Calculated properties

Calculations on MgCd4HgSe3S3 (Cm) with DFT (LDA) (remark: doubtful: it includes the strain energy of another functional's geometry) yield an energy of mixing from MgCd4HgSe6 and MgCd4HgS6 in the Cm structure of 8.028 meV/atom.